{"compound": "MoBiO₃", "space_group": "#161", "method": "r2SCAN+rVV10", "max. atomic moment [Bohr magnetons]": 1.47, "magnetisation μ_0M [T]": 0.00, "FM stabilisation energy against the most favourable competing order [meV per magnetic atom]": -64}
{"compound": "Ti2Nb3Fe10Sn5", "space_group": "Imm2", "method": "r2SCAN meta-GGA", "max. atomic moment [Bohr magnetons]": 2.64, "magnetisation μ_0M [T]": 0.00, "absolute DOS spin polarization at E_F [%]": 0.00, "FM stabilisation energy against the most favourable competing order [meV per magnetic atom]": -11}
{"compound": "InCuAsO₅", "space_group": "#55", "method": "r2SCAN+rVV10", "max. atomic moment [Bohr magnetons]": 0.69, "magnetisation μ_0M [T]": 0.00, "FM stabilisation energy against the most favourable competing order [meV per magnetic atom]": -12.2}
{"compound": "CuCr₂As₂", "space_group": "#187", "method": "r2SCAN+rVV10", "max. atomic moment [Bohr magnetons]": 3.49, "magnetisation μ_0M [T]": 1.00, "absolute DOS spin polarization at E_F [%]": 97, "FM stabilisation energy against the most favourable competing order [meV per magnetic atom]": 67}
{"compound": "Sr3RuO5", "space_group": "Pnma", "method": "r2SCAN meta-GGA", "max. atomic moment [Bohr magnetons]": 1.88, "magnetisation μ_0M [T]": 0.00, "FM stabilisation energy against the most favourable competing order [meV per magnetic atom]": -37}
{"compound": "Mn₃Ti₂Si", "space_group": "#194", "method": "r2SCAN meta-GGA", "remark": "the magnetic order is undecided", "max. atomic moment [Bohr magnetons]": 2.35, "magnetisation μ_0M [T]": 0.17, "absolute DOS spin polarization at E_F [%]": 19}
{"compound": "Ir₃MgCa₄O₁₄", "space_group": "#166", "method": "r2SCAN meta-GGA", "remark": "the magnetic order is undecided", "max. atomic moment [Bohr magnetons]": 0.63, "magnetisation μ_0M [T]": 0.23, "absolute DOS spin polarization at E_F [%]": 73, "FM stabilisation energy against the most favourable competing order [meV per magnetic atom]": 0.7}
{"compound": "Pd₂NiO₃", "space_group": "#62", "method": "r2SCAN+U", "max. atomic moment [Bohr magnetons]": 1.59, "magnetisation μ_0M [T]": 0.00, "FM stabilisation energy against the most favourable competing order [meV per magnetic atom]": -8}